{"compound": "tetragonal Mn3Co4Ge", "space_group": "#139", "method": "r2SCAN", "electronic density of states at the Fermi level N(E_F) [per eV per atom]": 0.626}
{"compound": "cubic EuPdH3", "space_group": "#221", "method": "r2SCAN", "electronic density of states at the Fermi level N(E_F) [per eV per atom]": 0.27}